DFT results

T-phase (P42/nmc) Hf$_{0.5}$Zr$_{0.5}$O$_2$ (001) film with 6 layers of metal ions and vacuum on both sides, indexed on a 3.6 × 3.6 × 5.2 Å cell, Hf and Zr in alternate planes, with 1 HCl taken up on each face per 26 Å² cell / r2SCAN+rVV10 (remark: not checked against measurements; the film left that phase as it relaxed, and what it became depends on the search) / ⟨d$_M$–O⟩ for surface μ_4-O 2.20 Å / mean Bader charge of 4-coordinate oxygen at the surface -1.36 e / mean d(M–OH) for surface OH bonded to 2 cations 2.13 Å / average Bader charge of surface OH bonded to 2 cations -0.67 e